crystal & system & functional & remark & result \\
\hline
Ir in place of one Ti atom 4.2 Å below the Al-terminated γ-TiAl(110) surface & indices of the four-atom cell & rev-vdW-DF2 & this method missed its lab check on pure metals & reaction energy ΔE for host + Ir(s) → Ir-substituted host + Ti(s) -0.48 eV \\
substitutional Rh atom in the top layer of Cu(100) & - & RPBE on rescaled rev-vdW-DF2 geometries & the same calculation in rev-vdW-DF2 missed its lab check on pure metals & reaction energy ΔE for host + Rh(s) → Rh-substituted host + Cu(s) 0.42 eV; segregation energy relative to the equivalent site 5.4 Å below the surface (negative if this site is favored) 0.47 eV \\
Mo substituted for a single top-layer Ti atom at the Si/Ti-terminated (131) face of C54-structured TiSi2 & lattice constants ordered a < b < c & RPBE on rescaled rev-vdW-DF2 geometries & the same calculation in rev-vdW-DF2 missed its lab check on pure metals & reaction energy ΔE for host + Mo(s) → Mo-substituted host + Ti(s) 0.54 eV; segregation energy relative to the equivalent site 4.6 Å below the surface (negative if this site is favored) 0.41 eV \\
Pd in place of one Al atom 2.2 Å below the Al/Ir-terminated IrAl(110) surface & - & RPBE on rescaled rev-vdW-DF2 geometries & the same calculation in rev-vdW-DF2 missed its lab check on pure metals & reaction energy ΔE for host + Pd(s) → Pd-substituted host + Al(s) 2.96 eV; segregation energy relative to the equivalent site 4.4 Å below the surface (negative if this site is favored) -0.08 eV \\
H substituting for one Ru atom at a depth of 0.2 Å in Ru/Si-terminated RuSi(110) (CsCl structure) & vacancy formation included, H at the side of the vacancy & r2SCAN+rVV10 on rescaled rev-vdW-DF2 geometries & the same calculation in rev-vdW-DF2 missed its lab check on pure metals & replacement energy of Ru by H, with ½ H2(g) as the H source and solid Ru as the Ru reservoir 1.33 eV; segregation energy relative to the equivalent site 4.2 Å below the surface (negative if this site is favored) -1.68 eV \\
S_Co defect 2.1 Å beneath the Al/Co-terminated (110) surface of CoAl & S displaced from the lattice site after relaxation & r2SCAN+rVV10 on rescaled rev-vdW-DF2 geometries & the same calculation in rev-vdW-DF2 missed its lab check on pure metals; the slab may have a lower magnetic state; metastable, as a structure with a displaced host atom lies lower & substitutional incorporation energy of S from H2S gas, with H2 released and the displaced Co placed in ferromagnetic solid Co 1.70 eV; segregation energy relative to the equivalent site 4.1 Å below the surface (negative if this site is favored) -1.45 eV \\
one Ir atom filling a single Ta vacancy 4.0 Å beneath the Al-terminated (110) facet of Al3Ta & - & rev-vdW-DF2 & this method missed its lab check on pure metals & reaction energy ΔE for host + Ir(s) → Ir-substituted host + Ta(s) -0.14 eV \\
Pd_Si in IrSi(011) (Si-terminated, top-plane site) & lattice constants ordered b < a < c & rev-vdW-DF2 & this method missed its lab check on pure metals & reaction energy ΔE for host + Pd(s) → Pd-substituted host + Si(s) 1.91 eV \\
one antimony atom incorporated on the silicon sublattice of TiSi at 0.7 Å below the Si/Ti-terminated (210) face & axes b < c < a & rev-vdW-DF2 & this method missed its lab check on pure metals & Sb-on-Si defect formation energy E_f (chemical potentials: gas-phase SbH3 − 3/2 H2 for Sb, elemental solid for Si) -0.90 eV; segregation energy relative to the equivalent site 5.0 Å below the surface (negative if this site is favored) -1.27 eV \\
Nb in place of one Si atom 5.6 Å below the Si-terminated ZrSi2(021) surface & axes c < a < b, Nb relaxes off the site & BEEF-vdW on rescaled rev-vdW-DF2 geometries & the same calculation in rev-vdW-DF2 missed its lab check on pure metals & reaction energy ΔE for host + Nb(s) → Nb-substituted host + Si(s) 1.64 eV \\
As in place of one Ti atom 0.2 Å below the Si/Ti-terminated Ti5Si3(0001) surface & - & RPBE on rescaled rev-vdW-DF2 geometries & the same calculation in rev-vdW-DF2 missed its lab check on pure metals; a whole plane shifted sideways, so it may depend on the slab's size & As-on-Ti defect formation energy E_f (chemical potentials: gas-phase AsH3 − 3/2 H2 for As, elemental solid for Ti) -0.23 eV; segregation energy relative to the equivalent site 5.1 Å below the surface (negative if this site is favored) -1.72 eV \\
one iridium atom incorporated on the cobalt sublattice of CoSi at 3.0 Å below the Co/Si-terminated (100) face & - & RPBE on rescaled rev-vdW-DF2 geometries & the same calculation in rev-vdW-DF2 missed its lab check on pure metals; the clean slab may be magnetic & substitution energy of Ir for Co relative to solid Ir and ferromagnetic bulk Co 0.09 eV \\
Sb on W's site in amorphous WSi2 & mean over sites & RPBE on r2SCAN geometries & not checked against measurements; a learned potential made the glass & formation energy of the substitutional atom, bulk Sb and W references 2.84 eV \\
Nb substituting for one Si atom at a depth of 1.9 Å in Si-terminated NbSi2(10-12) & - & BEEF-vdW on rescaled rev-vdW-DF2 geometries & the same calculation in rev-vdW-DF2 missed its lab check on pure metals & reaction energy ΔE for host + Nb(s) → Nb-substituted host + Si(s) 1.62 eV; segregation energy relative to the equivalent site 4.1 Å below the surface (negative if this site is favored) -0.24 eV \\
Nb_Ir in a-Ir45Ta55 & averaged over sites & r²SCAN & not checked against measurements; a learned potential made the glass; only 2 sites gave a value & formation energy of the substitutional atom, bulk Nb and Ir references 1.09 eV \\
substitutional Nb at the Mo site 5.0 Å below the Si-terminated (112) surface of tetragonal MoSi2 & - & RPBE on rescaled rev-vdW-DF2 geometries & the same calculation in rev-vdW-DF2 missed its lab check on pure metals & reaction energy ΔE for host + Nb(s) → Nb-substituted host + Mo(s) 0.27 eV \\